With r²SCAN, we obtain for PuZrAs2 (plutonium zirconium arsenide) [R-3m, rhombohedral] a colour CIELAB (L*) of 70, a colour CIELAB (a*) of 2, a colour CIELAB (b*) of 1 and a colour CIELAB (C*) of 3.
Calculations on W3P (tungsten phosphide) [I-42m, tetragonal] with r²SCAN yield a colour CIELAB (L*) of 81, a colour CIELAB (a*) of 3, a colour CIELAB (b*) of 1 and a colour CIELAB (C*) of 3.
Calculations on CoNiAs (cobalt nickel arsenide) [P4/nmm, tetragonal] with r²SCAN yield a colour CIELAB (L*) of 79, a colour CIELAB (a*) of 1, a colour CIELAB (b*) of 5 and a colour CIELAB (C*) of 5.
With r²SCAN, we obtain for the La-In-Al compound La3In2Al [P-3m1, trigonal] a colour CIELAB (L*) of 82, a colour CIELAB (a*) of -5, a colour CIELAB (b*) of -1 and a colour CIELAB (C*) of 5.
Calculations on Zr2CuAs4 [P-4m2] with r²SCAN yield a colour CIELAB (L*) of 78, a colour CIELAB (a*) of 0.00, a colour CIELAB (b*) of 5 and a colour CIELAB (C*) of 5.
Calculations on the La-Cu-Zn compound LaCu4Zn8 [I4/mmm, tetragonal] with r²SCAN yield a colour CIELAB (L*) of 85, a colour CIELAB (a*) of -2, a colour CIELAB (b*) of 2 and a colour CIELAB (C*) of 2.
With r²SCAN, we obtain for the Y-Pt-Ga compound Y2PtGa3 [Fmmm, orthorhombic] a colour CIELAB (L*) of 76, a colour CIELAB (a*) of 1, a colour CIELAB (b*) of 8 and a colour CIELAB (C*) of 8.
Calculations on the V-W-Mo compound V2W3Mo2 [C2/m, monoclinic] with r²SCAN yield a colour CIELAB (L*) of 80, a colour CIELAB (a*) of 1, a colour CIELAB (b*) of 0.00 and a colour CIELAB (C*) of 2.
Calculations on the Sc-Ag-In compound ScAgIn [P6_3/mmc, hexagonal] with r²SCAN yield a colour CIELAB (L*) of 75, a colour CIELAB (a*) of 6, a colour CIELAB (b*) of 6 and a colour CIELAB (C*) of 9.
With r²SCAN, we obtain for the Mg-Au-Ga compound Mg3Au4Ga7 [C2/m, monoclinic] a colour CIELAB (L*) of 89, a colour CIELAB (a*) of 0.00, a colour CIELAB (b*) of 0.00 and a colour CIELAB (C*) of 0.00.
With r2SCAN+rVV10, we obtain for CsSnI4 (cesium tin iodide) [Cmcm, orthorhombic] a colour CIELAB (L*) of 49, a colour CIELAB (a*) of 1, a colour CIELAB (b*) of -3 and a colour CIELAB (C*) of 4.
Calculations on Nb4AlC2S [P-6m2, hexagonal] with r²SCAN yield a colour CIELAB (L*) of 74, a colour CIELAB (a*) of 6, a colour CIELAB (b*) of -4 and a colour CIELAB (C*) of 8.